Computed values

When the elementary step CCHCHC* → CHCHC* + C* over Ru(0001) in the presence of 9.8 preadsorbed O* per nm² (1.02 nm² cell) is calculated with optB88-vdW//rev-vdW-DF2 (remark: not checked against measurements), the energy change of the surface reaction, each species adsorbed on its own is 1.49 eV. When the reaction SiH2Cl* → SiH2* + Cl* (decomposition of an adsorbed fragment; the group's Cl moves to a surface Ge atom that is three or more bonds from its site, and its Si atom bonds to a surface Ge atom that is two bonds from its site) at the two atoms of one dimer (Ge-SiH2Cl and Sn-Cl) on otherwise adsorbate-free Ge(001)-(2×1) (2.56 nm² cell) is calculated with rev-vdW-DF2//r2SCAN+rVV10 (remark: not checked against measurements; the reference surface relaxed to a lower form), the ΔE to the best-site product found is 0.20 eV. When the reaction Ta-N + H2S → Ta-SH + H-N of one molecule with one Ta-N bond in Ta3N5 glass (at one 2.01 Å bond picked for a low transition state and as typical, with the attacked Ta bonded to 5 N, and the leaving N to 3 Ta at angles of 101° and 141° to the bond) is calculated with PBE0-D3(BJ) on r2SCAN+rVV10 geometries (remark: the same calculation in r2SCAN+rVV10 missed its lab check on reaction energies; a learned potential made the glass; other bonds change too; the search is unsure in glasses with a metal; the molecule falls apart with no barrier; the attacked bond doesn't fully break; includes a lasting rearrangement of the glass), the product-state energy with the free molecule plus empty glass as the zero of energy (negative = more stable) is -0.46 eV. We ran r2SCAN+rVV10//rev-vdW-DF2 on *O3 → *O2 + *O on CO*-precovered Ir(111), 7.8 CO* nm⁻² (1.03 nm² cell) (remark: not checked against measurements; the layer rearranges into a higher form than its reference, and a lower one may exist; an adsorbed state may be short-lived; it may split as it lands) and found that its energy change of the surface reaction, each species adsorbed on its own is -2.13 eV. When the reaction SiHCl3* → SiHCl2* + Cl* on Si-terminated tetragonal MoSi2(112) precovered with 3.6 (Cp) per nm² (1.65 nm² cell) is calculated with rev-vdW-DF2 (remark: not checked against measurements; the layer rearranges into a higher form than its reference, and a lower one may exist; the search may have missed a lower arrangement of the layer), the energy change of the surface reaction, each species adsorbed on its own is 0.07 eV. We ran RPBE//rev-vdW-DF2 on the reaction Ta(NH2)Cp(CO)2* → TaCp(CO)2* + NH2* on N-terminated ε-TaN(10-11) (remark: this method puts whole depositions too far uphill; a pose with a barely broken bond is lower) and found that its energy change of the surface reaction, each species adsorbed on its own is -0.86 eV. When the reaction Al(CH3CH(CH2)CH3)* → Al* + CH3CH(CH2)CH3* on Al/Cu-terminated θ-CuAl2(101) is calculated with r2SCAN+rVV10//rev-vdW-DF2 (remark: this method puts whole depositions too far uphill), the energy change of the surface reaction, each species adsorbed on its own is -0.02 eV. We ran RPBE//rev-vdW-DF2 on adsorbed AlH(CH3)I splitting into adsorbed AlHI and CH3 on the η2-CuAl(001) slab (Al/Cu-terminated, axes b < c < a) (remark: this method puts whole depositions too far uphill) and found that its energy change of the surface reaction, each species adsorbed on its own is 0.19 eV. When loss of one H atom from adsorbed CH3CHC to the surface, forming CH2CHC* and H*, on Al-terminated Ni2Al3(10-11) is calculated with optB88-vdW//rev-vdW-DF2 (remark: not checked against measurements), the energy change of the surface reaction, each species adsorbed on its own is 0.00 eV. We ran r2SCAN+rVV10 on the reaction AsH3(g) + CH3* → AsH2* + CH4(g) (exchange with a surface group; the molecule's H atom bonds to the surface group's C atom, and the rest of the molecule stays on the surface) at a surface Al atom on otherwise clean AlAs(110) (a neighbouring As bears H, 1.36 nm² cell) (remark: not checked against measurements) and found that its overall reaction energy, from separated reactants to separated products is -0.76 eV and its energy of the adsorbed products relative to the separated reactants, before desorption is -1.02 eV. When the reaction HfCp2(NH)Cl2* → Hf(HCl)Cp2NCl* on Hf/N-terminated HfN(100) is calculated with optB88-vdW//rev-vdW-DF2 (remark: this method puts whole depositions too far uphill), the energy change of the surface reaction, each species adsorbed on its own is 2.67 eV. When the reaction Al(C2H5)3Cl* + ZrCl3* → Al(C2H5)2Cl* + Zr(C2H5)Cl3* on Al-terminated D023-ZrAl3(110) is calculated with r2SCAN+rVV10//rev-vdW-DF2 (remark: this method puts whole depositions too far uphill), the energy change of the surface reaction, each species adsorbed on its own is -1.23 eV. When the reaction La-O + CH3OH → La-OCH3 + H-O of one molecule with one La-O bond in amorphous La2O3 (at one 2.37 Å bond picked for a low transition state, with the attacked La bonded to 5 O, and the leaving O to 4 La at angles of 103°, 112° and 139° to the bond) is calculated with r2SCAN+rVV10 (remark: this method missed its lab check on reaction energies; a learned potential made the glass; other bonds change too; the search is unsure in glasses with a metal; the molecule falls apart with no barrier; the attacked bond doesn't fully break), the product-state energy with the free molecule plus empty glass as the zero of energy (negative = more stable) is -0.83 eV. We ran optB88-vdW//rev-vdW-DF2 on H2* + F* → HF* + H* over Rh(111) at an F precoverage of 11.9 per nm² (1.01 nm² cell) (remark: not checked against measurements; an adsorbed state may be short-lived) and found that its energy change of the surface reaction, each species adsorbed on its own is -1.64 eV. We ran PBE0-D3(BJ) on r2SCAN+rVV10 geometries on the reaction Si-C + HBr → Si-Br + H-C of one molecule with one Si-C bond in non-crystalline SiOCN with 11 atom % H (represented by Si40O40N18C10H14) (at one 1.86 Å bond picked as typical, with the attacked Si bonded to 2 O, 1 N and 1 C, and the leaving C to 2 H and 2 Si at angles of 109°, 110° and 112° to the bond) (remark: the same calculation in r2SCAN+rVV10 missed its lab check on reaction energies; the glass is a bond-switching model) and found that its product-state energy with the free molecule plus empty glass as the zero of energy (negative = more stable) is -0.12 eV. When the etch step (*Ge)2GeF2 + H(g) → (*Ge)GeHF2 + *Ge• (H• breaking the Ge-Ge back bond; once the site has reacted with 1 F2) on Ge(111), with one F on each top Ge atom (1.25 nm² cell) is calculated with HSE06-D3(BJ)//r2SCAN+rVV10 (remark: not checked against measurements; an adsorbed atom starts beneath the surface), the energy of the product state with respect to the non-interacting reactants is -1.33 eV and the reaction energy from separated reactants to product at the most favorable site found is -1.48 eV. When the etch step (*Si)SiBr3 + Br(g) → *Si• + SiBr4(g) (Br• breaking the last Si-Si back bond; once the site has reacted with 2 HBr) on Si(100)-(2×1), with one H on each dimer atom (1.18 nm² cell) is calculated with rev-vdW-DF2//r2SCAN+rVV10 (remark: not checked against measurements; the path was followed in a higher electronic state; without the halogen atom's spin-orbit coupling), the ΔE from separated reactants to adsorbed products, prior to desorption is -1.95 eV. We ran HSE06-D3(BJ)//r2SCAN+rVV10 on the reaction O-H* + (O)2GaEt* → (O)3Ga* + C2H6 (later ligand exchange; following O-H* + GaEt3 → O-GaEt2* + C2H6 and then O-H* + O-GaEt2* → (O)2GaEt* + C2H6; the grafted Ga is bonded to two O and one OH of the surface) on hydroxylated α-Al2O3(0001), with 15.3 bridging OH per nm² (1.37 nm² cell) (remark: not checked against measurements) and found that its reaction energy to the separated products is 0.52 eV, its ΔE to the adsorbed products (before desorption) is 0.32 eV and its gaseous product desorption energy is 0.21 eV. We ran r2SCAN+rVV10 on the reaction Et* + H* → C2H6 (ligand's removal by adsorbed hydrogen; following C2H6 → Et* + H*) on bare W(110) facet (1.13 nm² cell) (remark: not checked against measurements) and found that its reaction energy to the separated products is 1.36 eV, its ΔE(ads. products), pre-desorption reaction energy is 1.04 eV and its product desorption energy is 0.32 eV. When the reaction cyclo[C(CH3)(O)CHCHCHCH]* → CH3C(O)CHCHCHCH* on Pt(111) is calculated with optB88-vdW//rev-vdW-DF2 (remark: not checked against measurements), the energy change of the surface reaction, each species adsorbed on its own is -0.34 eV. We ran HSE06-D3(BJ)//r2SCAN+rVV10 on the etch step *Ga + *NH2 + HI(g) → *Ga-I + NH3(g) (HI turning NH2 into NH3) on NH2/NH3-terminated GaN(0001) (3:1 ratio, one ligand on every top Ga) (1.05 nm² cell) (remark: not checked against measurements; the polar slab has an unscreened field) and found that its most favorable ΔE_r among the sites examined, with reactants and products both at infinite separation is -1.23 eV and its ΔE from separated reactants to adsorbed products, prior to desorption is -1.08 eV. When the reaction Si2H6* → 2 SiH3* on Si-terminated IrSi(011) (axes b < a < c) precovered with 2.5 CH2CHCH2 per nm² (1.57 nm² cell) is calculated with RPBE//rev-vdW-DF2 (remark: not checked against measurements; it may split as it lands), the energy change of the surface reaction, each species adsorbed on its own is -1.90 eV. We ran r2SCAN+rVV10//rev-vdW-DF2 on CH3CH(CH)O* → CH3CHCH* + O* on the Si/Ti-terminated C54-TiSi2(131) surface (lattice parameters a < b < c) (remark: not checked against measurements) and found that its energy change of the surface reaction, each species adsorbed on its own is -1.52 eV. We ran rev-vdW-DF2//r2SCAN+rVV10 on the etch step *Ti + *I → TiI(g) (the Ti is an adatom, and takes I from the terrace) on Ti(0001) with 0.8 I/nm² on the terrace (1.19 nm² cell) (remark: not checked against measurements; its electronic state is in doubt; r2SCAN+rVV10's magnetism here may be an artefact; the open-shell product is less sure) and found that its reaction energy to the separated products is 5.05 eV and its E_des of the gaseous product is 5.15 eV.